DFT-PBEsol gives AgF6InNa2 [Fm-3m] (remark: doubtful) a hole mass (harmonic mean over directions) of 1.855 m_e. DFT-PBE gives Al3As2Sb [P3m1] a hole mass (harmonic mean over directions) of 0.234 m_e. DFT-r2SCAN gives BiKO6Zr2 [I-42m] (remark: doubtful) a hole mass (harmonic mean over directions) of 1.571 m_e. WC predicts that CuNaS [P4/nmm] ((001) plane strained biaxially by +3%) (remark: doubtful: the gap is so narrow that the bands may be inverted) has a hole mass (harmonic mean over directions) of 0.261 m_e. DFT-r2SCAN gives GaIn3N8Sc4 [Pm] a hole mass (harmonic mean over directions) of 0.548 m_e. rev-vdW-DF2 gives MoS3SeW [P3m1] a hole mass (harmonic mean over directions) of 0.711 m_e. DFT (LDA) predicts that rutile O2Ti (under an applied pressure of 6 GPa) has a hole mass (harmonic mean over directions) of 2.383 m_e. Measurements on O2Ti (anatase, I41/amd) at ambient pressure find a hole mass of 0.8 m_e (298 K). WC predicts that CrLa2O6 [I-42m] ((001) plane strained biaxially by -1%) (remark: doubtful) has a hole mass (harmonic mean over directions) of 2.400 m_e. DFT-r2SCAN gives KAlF4 [I-4m2] a hole mass (harmonic mean over directions) of 4.048 m_e. revPBE gives CdZnS2 [P3m1] (-1.2% biaxial strain in the (10-10) plane) a hole mass (harmonic mean over directions) of 0.534 m_e, an energy relative to the unstrained cell of 1.949 meV/atom and a mean in-plane stress, positive in tension of -1.114 GPa. PW91 gives tetragonal O3SrTi [I4/mcm] (remark: doubtful) a hole mass (harmonic mean over directions) of 1.465 m_e. DFT-PBE gives GaAlP2 [Pmc21] (+1.2% uniaxial strain along [001]) a hole mass (harmonic mean over directions) of 0.329 m_e, an energy relative to the unstrained cell of 1.444 meV/atom and a uniaxial stress, positive in tension of 1.886 GPa. DFT-PBEsol predicts that BiRbSe2 [R-3m] (remark: doubtful) has a hole mass (harmonic mean over directions) of 0.812 m_e. DFT (LDA) gives AlNbO6Pb2 [P4/mmm] ((001) plane strained biaxially by +1.5%) a hole mass (harmonic mean over directions) of 0.396 m_e and a mean in-plane stress, positive in tension of 5.439 GPa. DFT-PBE gives InN8Sc7 [P2/m] (under an applied pressure of 6 GPa) a hole mass (harmonic mean over directions) of 0.429 m_e. DFT-PBEsol gives BrLi4N [P-43m] (remark: doubtful) a hole mass (harmonic mean over directions) of 2.196 m_e.